DFT results

As in place of one W atom 3.1 Å below the W(100) surface by rev-vdW-DF2 → h_As above the clean-surface top atomic plane -3.17 Å, off-centre displacement of the arsenic atom 0.09 Å, d_min(As–W) 2.69 Å, atoms-in-molecules (AIM) charge of arsenic -0.54 e, maximum host-atom displacement 0.05 Å
an isolated pair of neutral Ge and Sr atoms, lowest electronic state found, relative to the separate atoms by scalar-relativistic MP2 (remark: not checked against measurements) → interatomic potential at 0.4 Å 3688.7 eV, interatomic potential at 0.45 Å 2628.3 eV, interatomic potential at 0.5 Å 1933.9 eV, interatomic potential at 0.6 Å 1083.6 eV, interatomic potential at 0.7 Å 602.8 eV, interatomic potential at 0.8 Å 358.6 eV